Calculated properties

Task: estimate the DFT-r2SCAN result for Co2AlSi (space group P4/mmm, No. 123).
Answer: volume 11 Å³ per atom